Calculated properties

According to DFT-r2SCAN, C on Si's site next to interstitial Cl in diamond cubic Si (Fd-3m) (charge -1) (remark: such values missed their lab check; one k-point can split like atoms by about 0.3 eV; the frozen core may make Si's shifts 10 to 20% too large) has an initial-state Si 2p binding-energy shift from the perfect crystal (mean over 3 atoms 4.6 Å from the defect's centre) of -0.39 eV and an initial-state Si 2p binding-energy shift from the perfect crystal (mean over 3 atoms 6.0 Å from the defect's centre) of -0.39 eV.
At the PBE0-D3(BJ)//ωB97X-D3(BJ) level, gaseous Mo(NMe2)2⁻ (quartet, anion of: bis(dimethylamido)molybdenum) shows an electronic energy of the sextet relative to the quartet of 0.18 eV.
According to transition-state theory on ωB97M-V//r2SCAN+rVV10, bis(cyclopentadienyl)dihydridomolybdenum adsorbed on methylated a-SiO$_2$ slab modeling SiOCH, bearing 2.8 Si-CH$_3$ groups and 1.4 OH groups per nm² (lateral cell area 1.45 nm², under 10 Pa of gas) (remark: not checked against measurements; one patch of a glass that a learned potential made; the slab may have a lower form) has a log10 of the equilibrium fractional coverage by the intact molecule, ignoring reactions (250 °C) of -5.0.
At the r2SCAN+rVV10 level, the reaction Hf-O + HBr → Hf-Br + H-O of one molecule with one Hf-O bond in a-HfO$_2$ (reaction product at one 1.92 Å bond chosen for a low-energy saddle point, where the attacked Hf had 7 O neighbours and the leaving O had 2 Hf, its other bond lying at 113° to this one) (remark: a learned potential made the glass; other bonds change too; the molecule falls apart with no barrier; the attacked bond doesn't fully break) shows a distance from the attacked Hf to the leaving O of 2.07 Å, a distance from the attacked Hf to the molecule's Br of 2.88 Å, a distance from the molecule's Br to the transferred H of 2.02 Å and a distance from the leaving O to the transferred H of 0.98 Å.